DFT results

| crystal | symmetry | case | method | theoretical lowest direct bandgap [eV] |
|---|---|---|---|---|
| GaIn3N4 | Pmn21 | - | MS0 | 0.255 |
| ordered MgSe₀.₅Te₀.₅ | R3̄m, #166 | under biaxial strain of -2.4% in the (0001) plane | r2SCAN | 1.891 |
| Cu2CdSiSTe2Se | Cm | +1.2% shear strain between [100] and [010] | r2SCAN | 0.650 |
| Sr₄As₂BrI | R3̄m, #166 | - | PBEsol | 1.461 |